When HfP$_{2}$ (Pnma) (r2SCAN structure, axes b < a < c) is calculated with PBEsol + Boltzmann transport with a constant mean free path (remark: the same calculation in r2SCAN missed its lab check; the mean Hall coefficient's sign depends on the scattering that is assumed; so anisotropic that a polycrystal's value can lie far from the mean), the single-band carrier concentration at 295 K from the absolute value of the mean R$_{H}$ is 0.735 ×10²² cm⁻³ and the μ$_{H}$(295 K) per nm of mean free path is 1.38 cm2/V·s.
When Bi$_{2}$Ta$_{3}$S$_{6}$ (P6$_{3}$/mcm) (r2SCAN structure) is calculated with PBEsol + Boltzmann transport with a constant mean free path (remark: the same calculation in r2SCAN missed its lab check), the single-band carrier concentration at 295 K from the absolute value of the mean R$_{H}$ is 0.397 ×10²² cm⁻³ and the μ$_{H}$(295 K) per nm of mean free path is 4.37 cm2/V·s.
When SrIn (Fdd2) (r2SCAN structure, axes c < a < b) is calculated with LAK + Boltzmann transport with a constant mean free path (remark: the same calculation in r2SCAN missed its lab check; its Fermi surface is small, so slight doping could change this greatly; so anisotropic that a polycrystal's value can lie far from the mean), the single-band carrier concentration at 295 K from the absolute value of the mean R$_{H}$ is 0.522 ×10²² cm⁻³ and the μ$_{H}$(295 K) per nm of mean free path is 0.766 cm2/V·s.
When LaRh2Ge2 (I4/mmm) (r2SCAN structure) is calculated with HSE06 + Boltzmann transport with a constant mean free path (remark: the same calculation in r2SCAN missed its lab check; so anisotropic that a polycrystal's value can lie far from the mean), the single-band carrier concentration at 295 K from the absolute value of the mean R$_{H}$ is 3.12 ×10²² cm⁻³ and the μ$_{H}$(295 K) per nm of mean free path is 1.08 cm2/V·s.
When Sc2Au2Sn (P4/mbm) (r2SCAN structure) is calculated with PBEsol + Boltzmann transport with a constant mean free path (remark: the same calculation in r2SCAN missed its lab check; so anisotropic that a polycrystal's value can lie far from the mean), the single-band carrier concentration at 295 K from the absolute value of the mean R$_{H}$ is 5.77 ×10²² cm⁻³ and the μ$_{H}$(295 K) per nm of mean free path is 0.591 cm2/V·s.
When B2 TiBe (r2SCAN structure) is calculated with HSE06 + Boltzmann transport with a constant mean free path (remark: the same calculation in r2SCAN missed its lab check; it may really have a gap in this method), the single-band carrier concentration at 295 K from the absolute value of the mean R$_{H}$ is 0.343 ×10²² cm⁻³ and the μ$_{H}$(295 K) per nm of mean free path is 5.76 cm2/V·s.
We ran LAK + Boltzmann transport with a constant mean free path on TiRhSi (Pnma) (r2SCAN structure, axes b < a < c) (remark: the same calculation in r2SCAN missed its lab check) and found that its single-band carrier concentration at 295 K from the absolute value of the mean R$_{H}$ is 8.42 ×10²² cm⁻³ and its μ$_{H}$(295 K) per nm of mean free path is 0.479 cm2/V·s.
When L12 HfRh$_{3}$ (r2SCAN structure) is calculated with r²SCAN + Boltzmann transport with a constant mean free path (remark: this method missed its lab check), the single-band carrier concentration at 295 K from the absolute value of the mean R$_{H}$ is 4.56 ×10²² cm⁻³ and the μ$_{H}$(295 K) per nm of mean free path is 1.84 cm2/V·s.